DFT results

Calculations on WGeSi (I4mm, tetragonal) (+0.5% isotropic strain within the (001) plane) with revPBE yield an average volume per atom of 14.8 A^3/atom. Calculations on GeBi2Sb2Te7 (P3m1, trigonal) with DFT-r2SCAN yield a theoretical electronic band gap of 0.39 eV.